Simulation summary

r2SCAN+rVV10 run on one V atom on free-standing monolayer 1H-WSe2 with a vacancy of one W and all its six Se neighbours, at the transition state for passing through finished: E_def of the sheet = 0.65 eV
r2SCAN+rVV10 run on free-standing defect-free H-phase MoS2 monolayer with one In adatom, at 2% biaxial tensile strain, at the energy maximum along the penetration reaction coordinate finished: E_def of the sheet = 6.89 eV